Compound	Method	Remark	Result
MgWO4(010)/Mg4Ta2O9(0001)	r²SCAN+rVV10 with HSE06 band edges	-	valence band lineup (MgWO4 measured from Mg4Ta2O9) -0.490 eV; conduction band lineup (MgWO4 measured from Mg4Ta2O9) -1.56 eV
Ar(110)/PdS(101)	r²SCAN+rVV10 with HSE06 band edges	-	valence band lineup (Ar measured from PdS) -5.16 eV; conduction band lineup (Ar measured from PdS) 4.37 eV
Fm-3m Rb2O(111) on Fm-3m NaH(100), fit 2	r²SCAN+rVV10 with HSE06 band edges	-	valence band lineup (Rb2O measured from NaH) 2.47 eV; conduction band lineup (Rb2O measured from NaH) 0.321 eV
YAlO3(100)/ferroelectric orthorhombic HfO2(100), lattice match 2	r²SCAN+rVV10 with HSE06 band edges	-	valence band lineup (YAlO3 measured from HfO2) -0.119 eV; conduction band lineup (YAlO3 measured from HfO2) 1.20 eV
hexagonal CdSe(10-10)/Ag4SiO4(101)	r²SCAN+rVV10 with HSE06 band edges	-	valence band lineup (CdSe measured from Ag4SiO4) -0.0369 eV; conduction band lineup (CdSe measured from Ag4SiO4) -0.377 eV
BaF2(110)/InP(110)	r²SCAN+rVV10 with HSE06 band edges	-	valence band lineup (BaF2 measured from InP) -5.31 eV; conduction band lineup (BaF2 measured from InP) 2.14 eV
RbI(110)/BaI2(100), lattice match 2	r²SCAN+rVV10 with HSE06 band edges	-	valence band lineup (RbI measured from BaI2) -0.121 eV; conduction band lineup (RbI measured from BaI2) 0.588 eV
Fm-3m LiI(100) on Cmc21 Ag2GeS3(100)	r²SCAN+rVV10 with HSE06 band edges	-	valence band lineup (LiI measured from Ag2GeS3) -0.268 eV; conduction band lineup (LiI measured from Ag2GeS3) 3.07 eV
Sb2S3(100)/cubic LaAlO3(110)	r²SCAN+rVV10 with HSE06 band edges	-	valence band lineup (Sb2S3 measured from LaAlO3) 1.78 eV; conduction band lineup (Sb2S3 measured from LaAlO3) -1.31 eV
CaCO3(10-11)/ZnO(11-20)	r²SCAN+rVV10 with HSE06 band edges	-	valence band lineup (CaCO3 measured from ZnO) -0.836 eV; conduction band lineup (CaCO3 measured from ZnO) 3.77 eV
Pnma Sb2Se3(100) on P21/c LaTaO4(100)	r²SCAN+rVV10 with HSE06 band edges	-	valence band lineup (Sb2Se3 measured from LaTaO4) 2.21 eV; conduction band lineup (Sb2Se3 measured from LaTaO4) -1.45 eV
Pbcn AlTaO4(010) on F-43m GaN(110)	r²SCAN+rVV10 with HSE06 band edges	-	valence band lineup (AlTaO4 measured from GaN) -1.68 eV; conduction band lineup (AlTaO4 measured from GaN) 0.298 eV
F-43m AlP(110) on P63mc GaN(11-20)	r²SCAN+rVV10 with HSE06 band edges	-	valence band lineup (AlP measured from GaN) 1.00 eV; conduction band lineup (AlP measured from GaN) 0.0688 eV
BaF2(110)/Sc2Se3(001)	r²SCAN+rVV10 with HSE06 band edges	-	valence band lineup (BaF2 measured from Sc2Se3) -4.48 eV; conduction band lineup (BaF2 measured from Sc2Se3) 3.11 eV
SrO(100)/BaHfN2(001)	r²SCAN+rVV10 with HSE06 band edges	-	valence band lineup (SrO measured from BaHfN2) -2.53 eV; conduction band lineup (SrO measured from BaHfN2) 0.107 eV
Fm-3m BaO(100) on R-3m Ba3P2O8(01-15)	r²SCAN+rVV10 with HSE06 band edges	-	valence band lineup (BaO measured from Ba3P2O8) 2.17 eV; conduction band lineup (BaO measured from Ba3P2O8) -1.67 eV
SrCl2(110)/Ge(110)	r²SCAN+rVV10 with HSE06 band edges	-	valence band lineup (SrCl2 measured from Ge) -3.71 eV; conduction band lineup (SrCl2 measured from Ge) 2.27 eV
R-3m CuAlO2(01-12) on R-3m CuGaO2(01-12)	r²SCAN+rVV10 with HSE06 band edges	-	valence band lineup (CuAlO2 measured from CuGaO2) 0.0863 eV; conduction band lineup (CuAlO2 measured from CuGaO2) 1.14 eV
GaSe(0001) [P63/mmc]/BeO(11-20)	r²SCAN+rVV10 with HSE06 band edges	-	valence band lineup (GaSe measured from BeO) 3.07 eV; conduction band lineup (GaSe measured from BeO) -4.73 eV
SrF2(110)/GaAs(110)	r²SCAN+rVV10 with HSE06 band edges	-	valence band lineup (SrF2 measured from GaAs) -6.24 eV; conduction band lineup (SrF2 measured from GaAs) 1.53 eV
LiCl(100)/LiZnN(110)	r²SCAN+rVV10 with HSE06 band edges	-	valence band lineup (LiCl measured from LiZnN) -3.15 eV; conduction band lineup (LiCl measured from LiZnN) 2.85 eV
Zn2PN3(100)/cubic C(110)	r²SCAN+rVV10 with HSE06 band edges	-	valence band lineup (Zn2PN3 measured from C) 0.318 eV; conduction band lineup (Zn2PN3 measured from C) -0.775 eV
LiBr(100)/MgAs4(101)	r²SCAN+rVV10 with HSE06 band edges	-	valence band lineup (LiBr measured from MgAs4) -2.81 eV; conduction band lineup (LiBr measured from MgAs4) 1.92 eV
BaO(100)/GaAs(110)	r²SCAN+rVV10 with HSE06 band edges	-	valence band lineup (BaO measured from GaAs) 0.381 eV; conduction band lineup (BaO measured from GaAs) 2.30 eV
Xe(110)/AlSb(110)	r²SCAN+rVV10 with HSE06 band edges	-	valence band lineup (Xe measured from AlSb) -3.38 eV; conduction band lineup (Xe measured from AlSb) 2.04 eV
SrMg2As2(10-11)/hexagonal CdS(10-10)	r²SCAN+rVV10 with HSE06 band edges	-	valence band lineup (SrMg2As2 measured from CdS) 1.00 eV; conduction band lineup (SrMg2As2 measured from CdS) 0.671 eV
CdBr2(0001) [4H polytype]/BeTe(110), lattice match 3	r²SCAN+rVV10 with HSE06 band edges	-	valence band lineup (CdBr2 measured from BeTe) -2.39 eV; conduction band lineup (CdBr2 measured from BeTe) -0.882 eV
KI(100)/Sr4P2O(001)	r²SCAN+rVV10 with HSE06 band edges	-	valence band lineup (KI measured from Sr4P2O) -1.81 eV; conduction band lineup (KI measured from Sr4P2O) 0.991 eV
cubic ZnS(110)/Ho2O3(110)	r²SCAN+rVV10 with HSE06 band edges	4f levels left out	valence band lineup (ZnS measured from Ho2O3) 1.77 eV; conduction band lineup (ZnS measured from Ho2O3) -0.360 eV
hexagonal GaN(11-20)/MgGeN2(010)	r²SCAN+rVV10 with HSE06 band edges	-	valence band lineup (GaN measured from MgGeN2) 0.643 eV; conduction band lineup (GaN measured from MgGeN2) -0.323 eV
Ca3VN3(010)/RuGa2(010)	r²SCAN+rVV10 with HSE06 band edges	-	valence band lineup (Ca3VN3 measured from RuGa2) -0.867 eV; conduction band lineup (Ca3VN3 measured from RuGa2) 0.451 eV
hexagonal CdS(10-10)/KNdTe2(0001)	r²SCAN+rVV10 with HSE06 band edges	4f levels left out	valence band lineup (CdS measured from KNdTe2) -2.63 eV; conduction band lineup (CdS measured from KNdTe2) -2.02 eV